Calculated properties

Q: What does LDA give for Mo₂ReS₄SeTe [No. 8] (remark: doubtful: it includes the strain energy of another functional's geometry)?
A: The mixing enthalpy with respect to Cm Mo₃S₄SeTe and Cm Re₃S₄SeTe is 22.33 meV/atom.

Task: estimate the rVV10 result for Re2MoS4SeTe [Cm].
Answer: mixing enthalpy with respect to Cm Mo₃S₄SeTe and Cm Re₃S₄SeTe -27.40 meV/atom